Calculated properties

Q: What does r2SCAN meta-GGA give for Sr6SbAs2Br3 (space group C2/m, #12)?
A: The mean bond length at the Sb site for 6-fold coordination is 3.215 Å and the mean bond length at the As site for 6-fold coordination is 3.078 Å.

Q: What does r²SCAN+D3(BJ) give for BiSbTe3 (space group P2/m, #10)?
A: The mean bond length at the Sb site for 6-fold coordination is 3.095 Å and the mean bond length at the Bi site for 6-fold coordination is 3.142 Å.

Task: estimate the r2SCAN meta-GGA result for Ba4Sb3AsO14 (space group C2/m, #12).
Answer: mean bond length at the Sb site for 6-fold coordination 2.016 Å and mean bond length at the As site for 6-fold coordination 1.899 Å

Q: What does r2SCAN meta-GGA give for Bi3Sc6SbTe2 (space group C2, #5)?
A: The mean bond length at the Sb site for 6-fold coordination is 2.924 Å and the mean bond length at the Bi site for 6-fold coordination is 2.978 Å.

Task: estimate the r²SCAN+D3(BJ) result for ordered BiSbS0.5Se0.5Te2 (space group Cm, #8).
Answer: mean bond length at the Sb site for 6-fold coordination 3.025 Å and mean bond length at the Bi site for 6-fold coordination 3.077 Å

Q: What does r2SCAN meta-GGA give for barium metaantimonate (space group C2/m, #12)?
A: The mean bond length at the Sb site for 6-fold coordination is 2.012 Å.

Task: estimate the r²SCAN+D3(BJ) result for Bi3SbSSeTe4 (space group Cm, #8).
Answer: mean bond length at the Sb site for 6-fold coordination 2.954 Å and mean bond length at the Bi site for 6-fold coordination 3.108 Å

Q: What does r2SCAN meta-GGA give for Bi3SbNb4O16 (space group P1, #1)?
A: The mean bond length at the Sb site for 6-fold coordination is 2.398 Å.

Task: estimate the r2SCAN meta-GGA result for SnSb2O6 (space group C2/c, #15).
Answer: mean bond length at the Sb site for 6-fold coordination 2.007 Å

Task: estimate the r²SCAN+D3(BJ) result for BiSbSeTe2 (space group P2/m).
Answer: mean bond length at the Sb site for 6-fold coordination 3.011 Å

Task: estimate the r2SCAN meta-GGA result for ordered CaHf0.5Zr0.5Sb0.5P1.5 (space group Pm, #6).
Answer: mean bond length at the Sb site for 6-fold coordination 2.943 Å and mean bond length at the P site for 6-fold coordination 2.811 Å

Q: What does r²SCAN+D3(BJ) give for BiSb3SSeTe4 (space group Cm)?
A: The mean bond length at the Sb site for 6-fold coordination is 2.997 Å and the mean bond length at the Bi site for 6-fold coordination is 3.134 Å.